Simulation summary

Formula & Space group & Theory & Remark & Result \\
\hline
HfSnGe$_2$O$_8$ & #10 & r²SCAN & without LO-TO splitting & ω$_{max}$(Γ) 819 cm-1 \\
TaNbW$_2$C$_2$ & #156 & PBEsol & - & bulk modulus B$_0$ 290 GPa \\